Calculations on VIn₃O₇ [R3m] (biaxial ε∥ = -2%, (0001) plane) with DFT-r2SCAN yield a volume of 14.5 Å³ per atom.
With DFT-HSE06, we obtain for MgGa2O4 [Cmce] a formation energy of -2.20 eV per atom.
With SevenNet-l3i5 (machine-learned potential), we obtain for NiCa₃N₂O [P4/mmm] (remark: not the ground state) a shear modulus (Hill average) of 44.39 GPa, a Young's modulus (Hill average) of 112.7 GPa, an elastic constant C11 of 139.9 GPa, an elastic constant C12 of 49.66 GPa, an elastic constant C13 of 43.75 GPa and an elastic constant C33 of 181.1 GPa.
With MGGAC, we obtain for ordered TiS₁.₂₅Te₀.₇₅ [P3m1] a density of states within about 0.4 eV of the Fermi level of 0.450 states/eV per atom.
With HSEsol, we obtain for La2Pt5Si2 [P4/mmm] a volume of 18.1 Å³ per atom.
With DFT-PBEsol, we obtain for Pd₅Si [P-62m] a formation energy of -0.31 eV per atom.
With HSE06@PBE, we obtain for BiBa₂SbO₆ [C2/m] a theoretical smallest direct gap of 3.794 eV.
Calculations on C₆Cl₄O₂ [P2₁/c] (under 4.5 GPa pressure) with rVV10 (remark: doubtful) yield an electron effective mass of 2.23 electron masses.
Calculations on TiCoNiAl [P4222] with DFT-PBEsol yield a volume of 12.2 Å³ per atom.
Calculations on ordered Sn₀.₁₂₅Si₀.₈₇₅ [P-4m2] with PET-OMAD-S (machine-learned potential) yield a bulk modulus of 79 GPa.
Calculations on θ-CuAl₂ (+2.4% biaxial (100) strain at constant perpendicular cell length) with DFT-r2SCAN yield a mean distance to the nearest neighbour of 2.545 Å, a shortest distance from Cu to its first shell of neighbours of 2.464 Å and a longest distance from Cu to its first shell of neighbours of 2.592 Å.
Calculations on Al₅NiMn₄ [P4/mmm] (biaxial ε∥ = +2%, (100) plane) with DFT-r2SCAN yield a density of states within about 0.2 eV of the Fermi level of 0.514 states/eV per atom, a spin polarisation near the Fermi level of -21.04 %, a largest spin moment on one atom of 2.981 μB, an energy relative to the unstrained cell of 8.546 meV/atom and a mean in-plane stress, positive in tension of 4.798 GPa.
Calculations on TlCaO₃ [Pm-3m] with MACE-MPA-0 (machine-learned potential) yield a longitudinal speed of sound in a polycrystal of 4.583 km/s, a transverse speed of sound in a polycrystal of 2.082 km/s and an elastic Debye temperature of 281.1 K.
With PET-OMat-S (machine-learned potential), we obtain for NbCo4Pt [F-43m] a longitudinal speed of sound in a polycrystal of 5.203 km/s, a transverse speed of sound in a polycrystal of 2.783 km/s and an elastic Debye temperature of 397.9 K.
With PET-OMat-S (machine-learned potential), we obtain for Hf₃W₂C₅ [R-3m] (remark: without LO-TO splitting) a highest zone-center phonon of 685 cm⁻¹.
With HSE06+D3, we obtain for face-centered cubic Rn a theoretical smallest direct gap of 6.070 eV and a hole mass (harmonic mean over directions) of 1.544 m_e.